Ca5Ge5H2Br14 [P3m1]
functional: r2SCAN
electrons' least distance to the next band, among the states near their edge: 0.05 eV
holes' least distance to the next band, among the states near their edge: 0.00 eV
distance from the electrons' edge to the other spin's: 0.00 eV
distance from the holes' edge to the other spin's: 0.00 eV
mean electron mass within the layers in r2SCAN: 0.05 mₑ

BiLiO2 [Ibam]
functional: r2SCAN
electrons' least distance to the next band, among the states near their edge: 0.00 eV
holes' least distance to the next band, among the states near their edge: 0.20 eV
distance from the electrons' edge to the other spin's: 0.00 eV
distance from the holes' edge to the other spin's: 0.00 eV